formula	system	theory	remark	result
freestanding Hf0.5Zr0.5O2 membrane with (100) faces and 6 cation layers, derived from the monoclinic P21/c polymorph	Hf planes alternating with Zr planes, each surface with 2 excess O bound as peroxo species per 27 Å² cell	one-shot HSE06 on r2SCAN+rVV10 orbitals and geometries	not checked against measurements; the k-mesh can miss a band edge	ionisation energy I (mean of top and bottom faces) 8.73 eV; electron affinity referenced to the mean vacuum level of the two surfaces 4.33 eV; computed band gap Eg (counting any surface states) 4.40 eV
substrate-free HfO2 film 12 cation layers thick, cut parallel to the (201) plane of the antipolar Pbca crystal	indices defined for lattice constants 10.0, 5.2, 5.0 Å, nothing adsorbed	r2SCAN+rVV10	the same calculation in HSE06 missed its lab check; the k-mesh can miss a band edge	IE from the bulk valence band edge (two-face mean) 6.43 eV
freestanding ZrO2 membrane with (-101) faces and 8 cation layers, derived from the monoclinic P21/c polymorph	after adsorption of 3 H2O per 35 Å² on each of the two surfaces	one-shot HSE06 on r2SCAN+rVV10 orbitals and geometries	not checked against measurements; sensitive to the arrangement of H; the k-mesh can miss a band edge	ionisation energy I (mean of top and bottom faces) 7.19 eV; electron affinity referenced to the mean vacuum level of the two surfaces 1.68 eV; computed band gap Eg (counting any surface states) 5.51 eV
(11-20) slab in vacuum with 10 cation layers cleaved from bulk wurtzite AlN (space group P6_3mc)	after adsorption of 4 H2O per 27 Å² on each of the two surfaces	r2SCAN+rVV10	not checked against measurements; some molecules are loosely bound and turn easily; sensitive to the arrangement of H; the k-mesh can miss a band edge	ionisation energy I (mean of top and bottom faces) 6.83 eV; electron affinity referenced to the mean vacuum level of the two surfaces 2.13 eV; computed band gap Eg (counting any surface states) 4.71 eV
freestanding (100)-oriented brookite (Pbca) TiO2 film 5 cation layers thick	indices defined for lattice constants 9.2, 5.4, 5.1 Å, nothing adsorbed	one-shot HSE06 on r2SCAN+rVV10 orbitals and geometries	this method missed its lab check; the k-mesh can miss a band edge	IP (bulk VBM, higher-vacuum-level side) 8.90 eV; ionisation energy I from bulk Ev at the face with lower E_vac 8.74 eV